According to r²SCAN, an O atom (bonded to 1 In, 1 Ga and 1 Zn; 2.38 Å from the defect) at an O vacancy (charge +2; the missing O was bonded to 1 In and 2 Zn; nearest metals In at 2.2 Å, Zn at 2.4 Å, Zn at 2.5 Å, Ga at 2.7 Å and Ga at 2.8 Å) in a-InGaZnO4 (remark: such values missed their lab check; a learned potential made the glass) has a ¹⁷O C_Q of 5.75 MHz and a quadrupolar asymmetry parameter η_Q of 0.39.